{"formula": "wurtzite AlN", "sg": "P63mc", "case": "B on Al's site next to interstitial N, charge +1, spin 1, about Cs symmetry, nucleus: Al with 4 N at 1.87 to 1.90 Å, 4.2 Å from the atom with the most spin, mean of 2 alike", "xc": "DD-PBE0 on HSE06 geometries", "remark": "the ground state is unsure", "²⁷Al quadrupolar coupling constant [MHz]": 2.21, "spin density integrated over the atom's Voronoi cell [electrons]": 0.007}
{"formula": "pristine Ru(0001) slab", "case": "band of the antisymmetric Ru-N stretch of NH2 bonded to two Ru (2 modes per cell) at the reacting site after the step N2H4 → NH2* + NH2* (N2H4 dissociates at its N-N bond), 1.0 nm² cell", "xc": "rev-vdW-DF2", "remark": "such values missed their lab check in r2SCAN+rVV10; the product may have lower forms", "harmonic band position averaged over modes with intensities as weights [cm-1]": 324}
{"formula": "N vacancy close to the GaN(0001)/Al2SiO5 interface", "case": "4.1 Å into the GaN from interface 1, the Ga face, (0001), of GaN against Al2SiO5, at a site bonded to 4 Ga", "xc": "r2SCAN meta-GGA", "remark": "one site in one model; shallow levels aren't counted", "lowest-energy charge state with the Fermi level at the GaN valence band edge [e]": 1, "stable charge state for the Fermi level at the GaN conduction band minimum [e]": 0.00}
{"formula": "the reaction SiH2Cl2* → SiH2Cl* + Cl* on Si-terminated NbSi2(10-12) precovered with 3.9 N(CH3)2 per nm²", "case": "1.53 nm² cell", "xc": "r²SCAN+rVV10//rev-vdW-DF2", "remark": "the same calculation in rev-vdW-DF2 missed its lab check on clean surfaces' barriers; the barrier may be far too high, as the path may not begin at the reactant's lowest pose; the layer rearranges into a higher form than its reference, and a lower one may exist; getting through the layer probably has a higher barrier; the saddle is mainly another motion than the bond's breaking; it binds differently on the clean surface; further bonds break past the saddle", "transition-state destabilisation relative to the clean surface, both energies referenced to the gas (positive = less stable) [eV]": 0.77}